Calculated properties

Sr4As2ClBr [P2/m]
functional: r2SCAN+rVV10+SOC
heat of formation: -1.96 eV atom⁻¹